Calculated properties

amorphous In2O3 (a-In2O3), O atom (neighbours In at 2.10 Å (which has 6 O), In at 2.12 Å (6 O), In at 2.17 Å (6 O), In at 2.21 Å (5 O)), defect-free, quenched sample 1; r2SCAN (remark: not checked against measurements; a learned potential made the glass); initial-state chemical shift of the O 1s binding energy from its mean in the defect-free film 0.42 eV
quartz (silicon dioxide) in P3221, #154, native O interstitial (O_i), charge +1, spin 1/2, about C1 symmetry, nucleus: Si with 4 O at 1.60 to 1.63 Å, 4.03 Å from the atom with the most spin; r2SCAN on HSE06 geometries; Voronoi spin population of the atom 0.000 electrons
gas-phase reaction Mo(CO)5 + SiH3OH → MoH(OSiH3)(CO)5, second reactant: a molecular model of a lone silanol, in its smallest model; surface modeled: silica; transition-state theory with Eckart tunneling on ωB97M-V//ωB97X-D3(BJ) (remark: not checked against measurements); log10 of the ratio of reaction rate to collision rate at 100 °C in the high-pressure limit -15.9; log10 of the ratio of reaction rate to collision rate at 200 °C in the high-pressure limit -13.7; log10 of the ratio of reaction rate to collision rate at 300 °C in the high-pressure limit -12.2; log10 of the ratio of reaction rate to collision rate at 400 °C in the high-pressure limit -11.1
amorphous InGaZnO4 with a low mass density of 4.75 g cm⁻³, Ga atom (bonded to 4 O; 3.94 Å from the defect) at an O vacancy holding one H (charge +1; as H on metal; the missing O was bonded to 1 Ga and 2 Zn; nearest metals Ga at 1.8 Å, Zn at 2.1 Å, Zn at 2.8 Å, In at 3.1 Å and Ga at 3.7 Å); LAK on r2SCAN geometries (remark: such values missed their lab check; a learned potential made the glass; the sign means little, as η is near 1); ⁷¹Ga C_Q 10.5 MHz
Mg–K pair (neutral atoms, isolated), lowest electronic state found, spin-unrestricted; scalar-relativistic r2SCAN; ⟨S**2⟩ at r = 0.125 Å 0.75; ⟨S**2⟩ at r = 0.15 Å 0.75; ⟨S**2⟩ at r = 0.2 Å 0.75; ⟨S**2⟩ at r = 0.25 Å 0.75; ⟨S**2⟩ at r = 0.3 Å 0.75; ⟨S**2⟩ at r = 0.35 Å 0.75
initially clean Ge(100)-p(2×2) with buckled dimers after adsorption of 4.7 HCl molecules per nm², 1.28 nm² cell; r2SCAN+rVV10 (remark: a rebuilt layer, which a real surface needn't reach); total number of ruptured back bonds in the cell 2
gaseous Ru(C6H6)(chd), chd: 1,3-cyclohexadiene; ωB97M-V//PBE0-D3(BJ); spin multiplicity of the lowest-energy spin state 1
cyclo-CH2CH2CH2CH2CH adsorption structure on Mo(110); r2SCAN+rVV10//rev-vdW-DF2 (remark: the same calculation in rev-vdW-DF2 missed its lab check); formation energy w.r.t. CH4(g) + H2(g) 3.21 eV
chlorinated (-111)-oriented slab of monoclinic HfO2 with 9.2 × 10¹⁴ chlorine atoms per cm², reaction Hf* + CO(g) → Hf(CO)* at a top Hf atom (originally bonded to 4 O and 3 Cl), 1.31 nm² cell; RPBE//r2SCAN+rVV10 (remark: not checked against measurements; includes the strain of a crowded layer; may include a rearrangement of the surface); reaction energy of the ligand's uptake -2.40 eV
the reaction CH3CH2CO* → CH3CHCO* + H* on Co(0001); harmonic transition-state theory on rev-vdW-DF2 (remark: this method missed its lab check on barriers); base-10 logarithm of the forward reaction rate constant in s⁻¹ at 200 °C 8.1; base-10 logarithm of the forward reaction rate constant in s⁻¹ at 300 °C 8.9; base-10 logarithm of the forward reaction rate constant in s⁻¹ at 400 °C 9.5; log₁₀(k_−1/s⁻¹), reverse step, per site with θ = 1 for each reacting adsorbate, T = 300 °C 8.3
diamond cubic Si in Fd-3m, Ba on Si's site; HSE06; highest thermodynamically stable charge state 1 e; lower limit of the stable charge states -1 e
La–Ga co-doped polar o-phase Hf0.5Zr0.5O2 (Pca2_1) with La on 6.25% and Ga on 6.25% of cation sites, compensated by vacancies on 3.12% of O sites, stress-free, one quasi-random Hf14Zr14La2Ga2O62 cell; r2SCAN+rVV10; average Bader charge per La atom 2.14 e; average Bader charge per Hf atom 2.72 e; average Bader charge per Zr atom 2.68 e; average Bader charge per Ga atom 1.99 e; average Bader charge per O atom -1.35 e
(111) surface of iridium with 25% of its fcc hollows occupied by oxygen in a 2×2 superstructure, Mo atom (bonded to 2 O and 2 Cl, and to O of the surface) of intact adsorbed MoO2Cl2, coverage 0.98 per nm²; RPBE ΔSCF on r2SCAN+rVV10 geometries (remark: not checked against measurements; a bond of the surface opens; less sure for a transition metal in a compound); Mo 3d5/2 core-level shift relative to Mo bonded to 2 O and 2 Cl in gas-phase MoO2Cl2 after adding the work function of the adsorbate-free surface -3.68 eV
pre-reaction adduct of HN(CH3)2 with the OSiH2OSiH2OSiH2OSiH2 ring en route to CH3N(CH3)SiH2OSiH2OSiH2OSiH2OH in the gas phase, singlet; second reactant: a molecular model of a siloxane ring of four Si; surface modeled: silica; PW6B95-D3(BJ)//ωB97X-D3(BJ) (remark: not checked against measurements); relative enthalpy ΔH at 298 K (isolated reactants taken as zero) -27.4 kJ/mol
orthorhombic Ge5Ru3Y2 in Ibam, #72, r2SCAN structure, axes c < a < b; r2SCAN + Boltzmann transport with a constant mean free path (remark: not checked against measurements); orbital MR (B ⊥ I, Bλ = 100 T nm, three-axis average) 7.5 %; orbital MR (B ⊥ I, Bλ = 1000 T nm, three-axis average) 160 %; longitudinal orbital magnetoresistance Δρ/ρ at Bℓ = 100 T nm, averaged over three axes 3.3 %; longitudinal orbital magnetoresistance Δρ/ρ at Bℓ = 1000 T nm, averaged over three axes 30 %
gas-phase reaction Mo(OtBu)4 → Mo(OH)(OtBu)3 + Me2C=CH2; r2SCAN-D4//ωB97M-V (remark: not checked against measurements; the functionals disagree widely; a ground state's spin is unsure; the program warned about an electronic state; the products need a change of spin); Δ‡H at 298 K (one step) 167.8 kJ/mol
cyclo[CH2CH2CHCHCH] adsorbed on silicon-terminated C54-TiSi2(111); RPBE//rev-vdW-DF2 (remark: the same calculation in rev-vdW-DF2 missed its lab check); formation energy w.r.t. CH4(g) + H2(g) 6.14 eV
clean tantalum (110) surface, ordered monolayer of the thiol C8H18S (R-SH → RS* + ½ H2, R = octyl); optB88-vdW on rev-vdW-DF2 geometries (remark: not checked against measurements; a small difference, which magnifies errors); reaction energy ΔEr per molecule inserted into the monolayer (from 3.72 to 4.35 molecules/nm², negative if downhill) -3.5 eV; reaction energy ΔEr per molecule inserted into the monolayer (from 4.35 to 5.21 molecules/nm², negative if downhill) -2.5 eV
wurtzite-type AlN with scandium substituted on 33.3% of the cation sites, (0001) film at 0% biaxial strain, one quasi-random Al32Sc16N48 cell, lowest unconstrained path found for polarization reversal in 48 formula units; LDA (remark: not checked against measurements); polarisation switching barrier 61.2 meV per formula unit
MgO in Fm-3m, interstitial Mn; r2SCAN; manganese Bader net charge at a total defect charge of +3 1.61 e; manganese Bader net charge at a total defect charge of +1 0.57 e; manganese Bader net charge at a total defect charge of 0 -0.04 e
appearance of O⁺ from gaseous IrOBr4 under electron impact (co-products: IrBr4 + 2 e⁻); ωB97M-V//ωB97X-D3(BJ) (remark: not checked against measurements; a ground state's spin is unsure); thermodynamic energy threshold E_thr at 0 K 16.67 eV
unsupported (01-12) slab of corundum-type α-Al2O3 (space group R-3c) containing 8 cation layers, indexed on a 4.8 × 4.8 × 13.0 Å cell, with 1 × (O replaced by NH) on each face per 24 Å² cell; r2SCAN+rVV10 (remark: not checked against measurements); surface stress along the 4.75 Å cell edge (tensile positive) -1.51 N/m; τ⊥ (surface stress normal to the 4.75 Å cell edge, tension positive) -0.33 N/m; absolute in-plane shear surface stress parallel to the 4.75 Å cell edge 0.31 N/m
pristine Cu(111), SiH2I2 adsorbed on a full inhibitor layer of butanethiol (bound by BuSH → C4H9S* + ½ H2; 6.1 per nm²), less one molecule per cell,, 1.48 nm² cell; transition-state theory on rev-vdW-DF2//r2SCAN+rVV10 (remark: not checked against measurements; with estimated vibrations); Arrhenius Ea for molecular desorption at 400 °C 0.53 eV; log10[k_des,mol (s⁻¹)] at 250 °C 11.8; log10[k_des,mol (s⁻¹)] at 400 °C 12.9
pristine Ru(0001), reaction Ru(chd)(CO)3 → Ru(chd)(CO)2* + CO* (Ru(chd)(CO)3 = tricarbonyl(1,3-cyclohexadiene)ruthenium) at a full inhibitor layer of (dimethylamino)trimethylsilane (bound by SiMe3(NMe2) → SiC5H14N* + ½ H2; 1.9 per nm²), less one molecule per cell,, 1.57 nm² cell, gas at 10 Pa; transition-state theory on r2SCAN+rVV10 (remark: not checked against measurements; the inhibitors move aside, over an unknown barrier; with estimated vibrations); log10 of the first-order pre-exponential factor for reaction of the adsorbed species in s⁻¹ at 250 °C 13.1; log10 of the forward rate constant from the adsorbed state (s⁻¹) at 250 °C 11.9
bare CoSi2(111), ending in a Si-Co-Si trilayer, reacted hexafluorobutadiene (split into C4F5 (on Co and Si) and F (on Si)), coverage 0.91 per nm²; r2SCAN on r2SCAN+rVV10 geometries (remark: other products may be lower); surface work function in the presence of the adsorbate 6.12 eV
hexagonal tungsten carbide in P-6m2, #187, Co substitutional on W (Co_W); r2SCAN; net Bader charge of cobalt 0.56 e; magnetic moment on the Co atom 1.08 μ_B; relaxation volume -3.1 Å^3; nearest Co–C separation 2.22 Å; nearest Co–W separation 2.80 Å
zinc-blende boron nitride, Co at an interstitial site (Co_i); DD-RSH-CAM (remark: a lower state may be missing; less sure for a partly filled d or f shell; this method missed its lab check); (+/2+) thermodynamic transition level above the valence band edge 1.19 eV; (+/2+) thermodynamic transition level below the conduction band edge 5.36 eV; (0/+) thermodynamic transition level above the valence band edge 4.88 eV; (0/+) thermodynamic transition level below the conduction band edge 1.66 eV; (−/0) thermodynamic transition level above the valence band edge 5.62 eV; (−/0) thermodynamic transition level below the conduction band edge 0.92 eV
NH2/NH-terminated β-Si3N4(0001) with 6.0 NH2 nm⁻² and 6.0 NH nm⁻², surface N atom (bonded to 2 H and Si, and to Si of the adsorbate; donating an H bond to N; level with the adsorbate-free surface's top heavy atom) beside the adsorbed product of the step N-H* + N-Si(SiCl3)Cl2* → (N)2Si(SiCl3)Cl* + HCl (earlier: Si2Cl6 binds at N-H and loses Cl as HCl; SiCl3 = trichlorosilyl), coverage 0.67 per nm²; r2SCAN on r2SCAN+rVV10 geometries (remark: the product may have lower forms); ground-state Bader charge of N -1.72 e; atoms-in-molecules (AIM) charge on N with the core vacancy present and its charge counted -1.52 e
wurtzite-type GaN with gadolinium substituted on 33.3% of the cation sites, (0001) film at -1% biaxial strain, one quasi-random Ga32Gd16N48 cell; PBEsol (remark: not checked against measurements); low-frequency dielectric constant for E ⊥ c, clamped cell 12.43; ε∥(0) for E ∥ c at fixed strain 15.03
the gas-phase dissociative electron attachment e⁻ + InEt(hmds) → InEt⁻ + hmds, hmds: bis(trimethylsilyl)amido; ωB97M-V//ωB97X-D3(BJ) (remark: not checked against measurements); thermodynamic energy threshold E_thr at 0 K 1.96 eV
otherwise hydrogen-terminated Si(001) 2x1 surface, reaction H* + Cl* → HCl(g) (recombinative desorption) at neighbouring atoms of two dimers in one row (Si-H and Ge-Cl), 2.36 nm² cell; rev-vdW-DF2//r2SCAN+rVV10 (remark: r2SCAN+rVV10 missed its lab check on barriers; a lower path may exist; the saddle may be that of another motion); Ea 2.39 eV; Ea,rev (from adsorbed products) 0.01 eV; ΔE‡_overall, largest rise from any state to a subsequent one, desorption step included 2.59 eV
wurtzite GaN with Mg on 12.5% of the cation sites and Ti on 12.5% of the cation sites, stress-free, one quasi-random Ga36Mg6Ti6N48 cell; LDA (remark: the same calculation in r2SCAN+rVV10 missed its lab check); optical dielectric constant normal to the c-axis 6.09; ε∞,∥ 6.41